Simulation summary

| compound | symmetry | case | theory | remark | result |
|---|---|---|---|---|---|
| monoclinic TiSi$_2$O$_6$ | C2, monoclinic | - | PBEsol | doubtful | mean electron mass 5.79 electron masses |
| hexagonal Ag$_3$Cd | P6$_3$/mmc, hexagonal | +1.5% uniaxial strain along [0001], other dimensions held | PBEsol | - | density of states within about 0.2 eV of the Fermi level 0.233 states/eV per atom; energy relative to the unstrained cell 2.003 meV/atom; uniaxial stress, positive in tension 2.739 GPa |
| hexagonal TaAl$_5$ | P6$_3$22, hexagonal | - | PET-MAD-S 1.6 (machine-learned potential) | - | bulk modulus 107 GPa |
| trigonal TiSiC$_2$ | P3m1, trigonal | +2% biaxial strain in the (0001) plane, other dimensions held | PBEsol | - | static permittivity 19.8 |
| rock-salt CsH | Fm$\bar{3}$m, cubic | - | PBEsol | - | hole mass (harmonic mean over directions) 0.623 m_e |
| Mn3Co6Ga2Ge | P-3m1 | -1.5% uniaxial strain along [11-20] | PBE | doubtful | density of states within about 0.4 eV of the Fermi level 0.529 states/eV per atom; spin polarisation near the Fermi level 63.05 %; energy relative to the unstrained cell 2.084 meV/atom |
| cubic perovskite YAlO$_3$ | - | - | r2SCAN | - | hole mass (harmonic mean over directions) 0.760 m_e |
| trigonal ordered Si$_{0.5}$Ge$_{0.5}$ | P3m1, trigonal | +0.75% uniaxial strain along [0001] | Tersoff (force field) | - | lowest optical phonon at the zone centre (negative if imaginary) 56.25 cm⁻¹ |
| trigonal TiNb$_3$C$_2$N$_2$ | P3m1, trigonal | - | r2SCAN | - | lattice constant a 2.997 Å; lattice constant c 22.59 Å; density 7.155 g/cm³; mean distance to the nearest neighbour 2.211 Å; shortest distance from N to its first shell of neighbours 2.214 Å; longest distance from N to its first shell of neighbours 2.291 Å |
| tetragonal CsLiPb$_2$Cl$_6$ | P4/mmm, tetragonal | - | LAK | - | calculated band gap 2.10 eV |
| monoclinic In$_5$PAs$_2$Sb$_2$ | Cm, monoclinic | -1.2% biaxial strain in the (010) plane | PBEsol | - | longest distance from As to its first shell of neighbours 2.655 Å; strain normal to the (010) plane 0.869 % |
| hexagonal ScAl$_2$N$_3$ | P6$_3$mc, hexagonal | +1.12% shear strain between [1-100] and [11-20] | PBEsol | - | energy relative to the unstrained cell 0.406 meV/atom; shear stress 1.001 GPa |